Computed values

TlNbOBr₄ (C2)
functional: r²SCAN+rVV10
crystallographic density D_x: 5.55 g/cm^3
ΔE vs. competing phases: -24 meV/atom
cohesive energy E_c: 3.97 eV per atom